Calculated properties

WPd2 (space group No. 71) was studied in r²SCAN, where its lattice constant a equals 2.752 Å, its lattice constant b equals 3.939 Å, its lattice constant c equals 8.205 Å, its density equals 14.81 g/cm³, its mean distance to the nearest neighbour equals 2.723 Å and its shortest distance from Pd to its first shell of neighbours equals 2.710 Å.